First-principles data

TiAu3 [Pmmn] by DFT-r2SCAN -> computed energy gap 0.0 eV
monoclinic ZnBa2O2Br2 [C2/m] by DD-r²SCANH with spin-orbit coupling -> computed energy gap 6.6 eV
trigonal SnAsBr [P-3m1] by DFT-HSE06 -> computed energy gap 1.5 eV
orthorhombic BiCl3 [Cmcm] by r²SCAN+D4 -> computed energy gap 3.2 eV
monoclinic Mg5Sb2Br4 [C2] by DFT-HSE06 -> computed energy gap 2.1 eV
LiSbO2 [C2/c] by DD-r²SCANH with spin-orbit coupling -> computed energy gap 2.4 eV
La2BiN [P4/nmm] by r²SCAN+rVV10 -> computed energy gap 0.0 eV
monoclinic In2Se2S [Cc], start: r²SCAN by GW (G₀W₀@r²SCAN) -> computed energy gap 2.2 eV